First-principles data

otherwise clean Si(001)-2×1, strained by −1.5% in its plane, reaction BH2* → BH* + H* (decomposition of an adsorbed fragment; the group's H moves to a surface Si atom that is three or more bonds from its site, and its B atom bonds to a surface Si atom that is two bonds from its site) at the two atoms of one dimer (Si-BH2 and Si-H), 2.29 nm² cell | transition-state theory on RPBE//r2SCAN+rVV10 (remark: r2SCAN+rVV10 missed its lab check on barriers; a lower path may exist; a state with two lone dangling bonds may have a lower, spin-polarized form; the surface rearranged as it relaxed) | log k (base 10, s⁻¹) relative to the beginning of the reaction pathway, T = 400 °C: 0.9 | log k (base 10, s⁻¹) relative to the beginning of the reaction pathway, T = 600 °C: 3.9 | log k (base 10, s⁻¹) relative to the beginning of the reaction pathway, T = 800 °C: 5.7 | log k (base 10, s⁻¹) relative to the beginning of the reaction pathway, T = 1000 °C: 7.0
a single Ru adatom on Co(0001) with Ni in a quarter of its top layer | RPBE (remark: the added element's arrangement is assumed) | distance to the closest Co atom at the transition state for the easiest surface hop: 2.30 Å | perpendicular height at the transition state for the most favourable hop, referenced to the clean surface's highest atom: 1.81 Å | Bader charge at the saddle point for the most favorable hop: -0.08 e | unsigned Hirshfeld spin moment of the adatom in the transition state for the easiest hop: 2.20 Bohr magnetons
amorphous InGaZnO4 with a low mass density of 5.24 g cm⁻³, O atom (of a hydroxyl; neighbours In at 2.12 Å (which has 5 O), Zn at 2.19 Å (5 O), In at 2.32 Å (5 O); H at 0.967 Å; 0.97 Å from the defect) at interstitial H (charge -1; as a hydroxyl; nearest metals Zn at 2.4 Å, In at 2.7 Å, Zn at 2.8 Å, In at 2.9 Å and In at 2.9 Å) | HSE06 ΔSCF on r2SCAN geometries (remark: a learned potential made the glass; it may ionize in a larger cell; metals trap two of the electrons, and in HSE06 such forms are almost never as stable as charge +1; without the cell's charged background, about 0.2 eV higher per unit of positive charge) | O 1s BE shift vs. mean O BE of the defect-free film: 1.36 eV
Al on Hf's site in a stack of monoclinic HfO2(001) between Ti3AlC(001) electrodes, 2.8 Å from the electrode's outer plane at interface 1, at a site bonded to 6 O, 7.5×10¹³ per cm² | DFT-PBEsol (remark: one site in one model; not checked against measurements) | defect formation energy, Fermi level at that of the electrode, fcc Al and hcp Hf references: 0.97 eV
GaAs (space group F-43m) doped with N to 1.4×10²¹ cm⁻³ (6.25% substitution of As), neutral dopants in a periodic supercell, undoped r2SCAN lattice parameters, without SOC | TASK on r2SCAN geometries (remark: not checked against measurements) | position of the L conduction-band minimum relative to Ec before doping: 0.340 eV
GaAs (F-43m), Zn_Ga at the (111) extrinsic stacking fault, net charge -1 e | HSE06 on r2SCAN geometries (VASP) (remark: not checked against measurements; uncertain by about 0.005 eV from the potential step across the fault) | dopant segregation energy at the site closest to the fault plane, taken from the side of the polar fault with the lower dopant energy, negative values meaning segregation is favored: 0.014 eV | dopant segregation energy at the most favorable site near the fault, taken from the side of the polar fault with the lower dopant energy, negative values meaning segregation is favored: 0.006 eV
CH3CH(CH3)CH3/Ru(0001) | RPBE//rev-vdW-DF2 (remark: the same calculation in rev-vdW-DF2 missed its lab check) | adsorption energy (negative values indicate binding): 0.26 eV | formation energy relative to CH4(g) and H2(g): 2.63 eV
a-InZnO (In:Zn = 1:3), O atom (bonded to 1 In and 3 Zn; 2.78 Å from the defect) at an O vacancy (charge +2; the missing O was bonded to 1 In and 3 Zn; nearest metals Zn at 2.1 Å, In at 2.2 Å, Zn at 2.3 Å, Zn at 2.4 Å and In at 3.4 Å) | DFT-r2SCAN (remark: such values missed their lab check; a learned potential made the glass; includes a lasting rearrangement of the glass) | ¹⁷O QCC (C_Q): -2.16 MHz | EFG asymmetry parameter η: 0.75
Ni_i in CDO (SiCOH), CH3/Si = 2/3, charge: 0, configurational average over supercells | DD-PBE0 on r2SCAN geometries (remark: not checked against measurements; the glass is a bond-switching model; a saddle is unconfirmed; an electronic state is unsure) | barrier to diffuse 10 Å from its lowest-energy site: 1.34 eV
Y_ad on free-standing ML 2H-MoSe2 | dielectric-dependent range-separated hybrid r2SCAN (remark: the same atoms are lower as another defect; such values missed their lab check) | (+/0) donor level above the valence band: 1.49 eV | donor ionization energy (+/0): 0.95 eV | defect level ε(+1/0) with respect to the vacuum level: -4.50 eV
aniline adsorbed on aminated monoclinic HfO2(001), with 3.8 bridging NH2 and 3.8 bridging OH per nm², molecularly adsorbed at 0.95 per nm² | HSE06-D3//r2SCAN+rVV10 (remark: not checked against measurements; the surface is metastable, as it has a lower form) | E_ads (negative for stable adsorption): -1.10 eV
the gas-phase dissociative electron attachment e⁻ + CuH(acac) → Cu(acac)⁻ + H, acac: acetylacetonato | r2SCAN-D4//ωB97X-D3(BJ) (remark: not checked against measurements; the double hybrid and the other functionals disagree) | 0 K thermochemical threshold energy: 1.74 eV